First-principles data

formula & space group & case & method & result & measured \\
\hline
AlPO4 & I-4 & Ga substituting for Al, under -1% of biaxial strain in the (001) plane, 1 in 8 & PBE0@PBE & calculated largest spacing between adjacent energy levels near the Fermi level 8.245 eV; calculated electronic gap between occupied and empty levels 8.245 eV & undoped AlPO4 (phase not stated): optical gap 8.1 eV \\
ordered AlAs0.75P0.25 & No. 215 & - & PET-MAD-S 1.6+D3(BJ) (machine-learned potential) & longitudinal sound velocity vl (polycrystalline) 6.115 km s⁻¹; polycrystalline transverse sound velocity 3.496 km s⁻¹; Debye temperature from elastic wave velocities 412.8 K & - \\
IrTiSi2 & No. 11 & - & PET-OMAD-S (machine-learned potential) & heat of formation -0.7 eV/atom & - \\
Co2FeSi & Fm-3m & neutral Si-on-Fe antisite, 32-atom cell, from the pure elements & PET-OMat-S (machine-learned potential) & defect formation enthalpy ΔHf -0.5 eV & - \\